DFT results

cubic CsRbSe in F-43m
functional: PBEsol
average electron effective mass: 0.32 m₀

trigonal SrMg2AsP in P3m1, periodic 1/1 multilayer
functional: PBEsol+D3
average electron effective mass: 0.34 m₀

orthorhombic AuAlSe2 in Pccm
functional: rVV10
average electron effective mass: 0.32 m₀

monoclinic Ge2SSe3 in Cm
functional: MVS
average electron effective mass: 0.55 m₀

tetragonal CsRbCaI4 in I4mm
functional: PBEsol
average electron effective mass: 0.58 m₀

trigonal Ir3P3I5Cl in P31m
functional: r²SCAN+D3(BJ)
remark: doubtful: the gap is so narrow that the bands may be inverted
average electron effective mass: 0.39 m₀

monoclinic PbMg2SeTe2 in Cm
functional: MS2
average electron effective mass: 0.65 m₀

HfSn2S3Se3 in P3m1
functional: PBEsol+SOC
average electron effective mass: 0.43 m₀

Ga5P4Sb in Cm
functional: N12
remark: doubtful
average electron effective mass: 0.26 m₀

monoclinic Ca2Sb2O7 in C2/m
functional: r2SCAN
average electron effective mass: 0.49 m₀

orthorhombic ScGeNO2 in Imma
functional: mBJ
average electron effective mass: 0.95 m₀

BaSr3Cl4Br4 in I4mm
functional: r2SCAN
remark: doubtful
average electron effective mass: 0.43 m₀

tetragonal Sc2Ga2AlAs5 in I-4m2
functional: PBEsol
average electron effective mass: 0.17 m₀

trigonal Cs2PbF6 in P-3m1
functional: LDA
average electron effective mass: 0.83 m₀

orthorhombic CaMg2S3 in Immm
functional: PBEsol
average electron effective mass: 0.44 m₀

Rb2Ca2SbBi in P4mm
functional: SCAN
average electron effective mass: 0.21 m₀

monoclinic NaTlZnS2 in C2/m
functional: r²SCAN+SOC
average electron effective mass: 0.60 m₀

monoclinic LuScO4 in Cm
functional: HSE06
remark: doubtful
average electron effective mass: 1.47 m₀

orthorhombic Pb4SSeTe2 in Pmm2
functional: HSE06
remark: doubtful
average electron effective mass: 0.16 m₀

Fr5CuO2Po in P4/mmm
functional: r2SCAN
average electron effective mass: 0.37 m₀

tetragonal Cu2TlAlSe4 in I-42m
functional: HSE06
average electron effective mass: 0.09 m₀

NaAg2BiBr3Cl3 in P1
functional: TM
average electron effective mass: 1.03 m₀

rhombohedral TiRuO3 in R-3
functional: HISS
average electron effective mass: 1.48 m₀

Ca4SrO5 in I4/m
functional: SOGGA
remark: doubtful
average electron effective mass: 0.54 m₀

cubic perovskite CsMgCl3 in Pm-3m
functional: TASK
average electron effective mass: 0.42 m₀

tetragonal CsCa4As3 in P4/mmm
functional: SCAN+rVV10
average electron effective mass: 0.47 m₀

trigonal Pb5SnSe3Te3 in P3m1
functional: r2SCAN
remark: doubtful
average electron effective mass: 0.18 m₀

Ga6Se5S in Cm
functional: LDA
average electron effective mass: 0.11 m₀

monoclinic Y2ScAlO6 in C2/m
functional: r2SCAN
average electron effective mass: 0.98 m₀

trigonal Na2CdSTe in P3m1
functional: LDA
average electron effective mass: 0.11 m₀

ZnGa2STeSe2 in P1
functional: MS-B86bl
average electron effective mass: 0.17 m₀

monoclinic CaSbO2Cl in P21/m
functional: r²SCAN+D3(BJ)
average electron effective mass: 0.83 m₀